Pb<sub>4</sub>SSe<sub>2</sub>Te (space group R3m, #160) (R3m ordering, 30% unlike pairs) was studied in DFT-r2SCAN, where its energy per atom referenced to the R3m-ordered phase with 20% unlike pairs equals 0.092 meV per atom. Within DFT-HSE06, Cd<sub>2</sub>HgZn<sub>2</sub>Te<sub>5</sub> (space group R3m, #160) (R3m ordering, 40% unlike pairs) (remark: doubtful: it includes the strain energy of another functional's geometry) is found to have an energy per atom referenced to the R3m-ordered phase with 20% unlike pairs of -0.670 meV per atom. MgCdHg<sub>2</sub>Se<sub>4</sub> (space group R3m, #160) (R3m ordering, 30% unlike pairs) was studied in DFT-PBEsol, where its energy per atom referenced to the R3m-ordered phase with 20% unlike pairs equals 0.461 meV per atom. Al<sub>5</sub>N<sub>2</sub>PAs<sub>2</sub> (space group R3m, #160) (R3m ordering, 30% unlike pairs) was studied in SCAN+rVV10 (remark: doubtful: it includes the strain energy of another functional's geometry), where its energy per atom referenced to the R3m-ordered phase with 20% unlike pairs equals -0.268 meV per atom. Mg<sub>2</sub>HgZnS<sub>4</sub> (space group R3m, #160) (R3m ordering, 40% unlike pairs) was studied in DFT-PBEsol, where its energy per atom referenced to the R3m-ordered phase with 20% unlike pairs equals 1.858 meV per atom. Within DFT-PBEsol, Ge<sub>4</sub>S<sub>2</sub>SeTe (space group R3m, #160) (R3m ordering, 40% unlike pairs) (remark: doubtful: it relaxed to a cell whose proportions differ from the given one's by over 8%) is found to have an energy per atom referenced to the R3m-ordered phase with 20% unlike pairs of 0.140 meV per atom. Within HISS+SOC, W<sub>2</sub>S<sub>3</sub>Se (space group R3m, #160) (R3m ordering, 15% unlike pairs) (remark: doubtful: it includes the strain energy of another functional's geometry) is found to have an energy per atom referenced to the R3m-ordered phase with 20% unlike pairs of 0.926 meV per atom. Within DFT-HSE06, ordered GeS0.25Se0.25Te0.5 (space group R3m) (R3m ordered phase, 30% dissimilar pairs) (remark: doubtful: it includes the strain energy of another functional's geometry) is found to have an energy per atom referenced to the R3m-ordered phase with 20% unlike pairs of 1.042 meV per atom. MgBe<sub>2</sub>Zn<sub>2</sub>S<sub>5</sub> (space group R3m, #160) (R3m ordering, 10% unlike pairs) was studied in DFT-r2SCAN, where its energy per atom referenced to the R3m-ordered phase with 20% unlike pairs equals -3.565 meV per atom.